DFT results

Hf3Sn (No. 63), (1 1 0) surface plane
functional: r2SCAN+rVV10
specific surface energy: 1.81 J/m^2

LiCaSb (F-43m)
functional: r2SCAN
E_f: -0.94 eV/atom

Ca2Os3B5 (No. 5)
functional: r2SCAN
net spin moment: 0.00 Bohr magnetons per atom

NdNi6Ge4 (No. 187), Mg_i defect
functional: r2SCAN
remark: with one Ni atom pushed out of its site
insertion voltage V_ins (one Mg atom added): -1.21 V
volume change on inserting one Mg atom: 29.0 Å3